At the OFR2 level, NbTaGe (P4/nmm) shows a density of states within about 0.2 eV of the Fermi level of 0.510 states/eV per atom.
According to HSE06, hexagonal hafnium(III) nitride (P6₃/mmc, no. 194) (uniaxial ε_[0001] = -2.25%, ε_⊥ = 0) has a density of states within about 0.2 eV of the Fermi level of 0.186 states/eV per atom, an energy relative to the unstrained cell of 11.49 meV/atom and a uniaxial stress, positive in tension of -14.48 GPa.
According to r2SCAN, monoclinic LaY₃Co₂In₂ (Cm, no. 8) ((001) plane strained biaxially by +1%) has a density of states within about 0.2 eV of the Fermi level of 0.611 states/eV per atom, an energy relative to the unstrained cell of 1.671 meV/atom and a mean in-plane stress, positive in tension of 1.137 GPa.
According to PBEsol, cubic CrRh₃ (Pm3̄m, no. 221) has a density of states within about 0.2 eV of the Fermi level of 0.908 states/eV per atom, a mean Fermi velocity of 4.959 10⁵ m/s, a spin polarisation near the Fermi level of 39.12 % and a largest spin moment on one atom of 1.673 μB.
At the GW (G₀W₀@PBEsol) level, cubic AuCu (Pm3̄m, no. 221) (in the unit cell of PdCu) shows a density of states within about 0.2 eV of the Fermi level of 0.267 states/eV per atom and a mean Fermi velocity of 13.37 10⁵ m/s.
According to HISS, NiCu5Al4 (P3m1) has a density of states within about 0.2 eV of the Fermi level of 0.232 states/eV per atom, a spin polarisation near the Fermi level of -2.40 % and a largest spin moment on one atom of 1.278 μB.
According to LDA, rhombohedral VMoBr₆ (R3̄, no. 148) has a density of states within about 0.2 eV of the Fermi level of 1.300 states/eV per atom, a spin polarisation near the Fermi level of -11.44 % and a largest spin moment on one atom of 2.243 μB.
At the HSE06 level, tetragonal Nb₅CuAl₄ (P4/mmm, no. 123) ((110) plane strained biaxially by +1.6%) shows a density of states within about 0.2 eV of the Fermi level of 0.384 states/eV per atom.
At the r2SCAN+SOC level, hexagonal Mn₄C₂PSe (P6̄m2, no. 187) shows a density of states within about 0.2 eV of the Fermi level of 0.439 states/eV per atom, a largest spin moment on one atom of 3.060 μB and a largest orbital moment on one atom, in size of 0.014 μB.
According to HSE06, FePt2Ni (P4/mmm) (+2.25% shear strain between [110] and [001]) has a density of states within about 0.2 eV of the Fermi level of 0.267 states/eV per atom, a spin polarisation near the Fermi level of -39.50 % and a largest spin moment on one atom of 3.735 μB.
At the r2SCAN level, tetragonal Co₄Ru₅ (I4/mmm, no. 139) ([110] axis strained uniaxially by -1%) shows a density of states within about 0.2 eV of the Fermi level of 1.159 states/eV per atom, an energy relative to the unstrained cell of 1.356 meV/atom and a uniaxial stress, positive in tension of -3.488 GPa.
At the PBEsol level, Ni2Cu3 (Immm) shows a density of states within about 0.2 eV of the Fermi level of 1.018 states/eV per atom, a spin polarisation near the Fermi level of -12.23 %, a shear modulus (Hill average) of 76.30 GPa, a Young's modulus (Hill average) of 202.3 GPa, a largest spin moment on one atom of 0.066 μB and a Poisson's ratio (Hill average) of 0.326.
According to PBEsol, fluorite-type gold dialuminide (uniaxial ε_[110] = +2%, ε_⊥ = 0) has a density of states within about 0.2 eV of the Fermi level of 0.307 states/eV per atom, a mean Fermi velocity of 10.77 10⁵ m/s, an energy relative to the unstrained cell of 3.506 meV/atom and a uniaxial stress, positive in tension of 3.189 GPa.
According to HSEsol, tetragonal MgGa₆Al (P4/mmm, no. 123) (5 GPa) (remark: doubtful: the k-mesh, or the interpolation on it, may be too coarse) has a density of states within about 0.2 eV of the Fermi level of 0.293 states/eV per atom.
According to WC, tetragonal Y₂BiO₂ (I4/mmm, no. 139) ([100] axis strained uniaxially by +3.6%) has a density of states within about 0.2 eV of the Fermi level of 0.129 states/eV per atom.
At the SCAN+rVV10 level, tetragonal Sc₅RuAu₄ (P4/mmm, no. 123) shows a density of states within about 0.2 eV of the Fermi level of 0.585 states/eV per atom.